First-principles data

When the YCu(110) surface in Pm3̄m (7.3 Å thick film) is calculated with DFT (PBE), the surface formation energy is 1.10 J m-2.

We ran revTPSS on a 2D form of ordered W₀.₅Mo₀.₅Te₂ in Cm (3 ML) (remark: doubtful) and found that its E_vac − E_CBM is 3.87 eV.

When a 2D form of InCr₂FeO₄Cl₄ is calculated with RPBE (remark: not the ground state), the maximum spin magnetic moment on a single atom is 4.001 μB.

We ran SevenNet-l3i5 (machine-learned potential) on La₄O₂Se₃S in Pmc2₁ and found that its E_f is -2.61 eV/atom.

When As on the Se site in ordered CdSe₀.₅Te₀.₅ in P3m1 (on 1 of 9 sublattice sites) is calculated with DFT (PBEsol), the ΔE_sub is 1.72 eV.

We ran DFT-LDA on a sheet of MoSeTe in P-3m1 (1 layer) and found that its E_f is -0.45 eV/atom.

We ran AM05 on Ba₄Ti₂PtO₁₀ in Cmce and found that its calculated largest gap near EF is 2.009 eV and its calculated energy gap between occupied and unoccupied states is 2.009 eV.

We ran SevenNet-0+D3(BJ) (machine-learned potential) on BiSbTe3 in C2/m and found that its atomic volume is 32.5 Å^3/atom.

We ran PET-OMat-S+D3(BJ) (machine-learned potential) on a 2D form of Cd₂AsBr in R3m (3 ML) and found that its cleavage energy is 0.29 J m-2.

When the (100) surface of CoP in Pnma (7.5 Å film) is calculated with vdW-DF2, the E_vac − EF is 5.07 eV.

We ran vdW-DF-cx on NbWSe₂Te₂ in P6̄m2 (remark: doubtful) and found that its DOS near EF (about ±0.4 eV) is 0.504 states/eV per atom.

We ran rev-vdW-DF2 on a 2D form of Ta₂PdSe₆ in C2/m (2 ML) and found that its mean nearest-neighbor separation is 2.542 angstrom, its thickness d from the bottommost to the topmost atom is 10.14 angstrom and its average spacing between adjacent layers is 6.228 angstrom.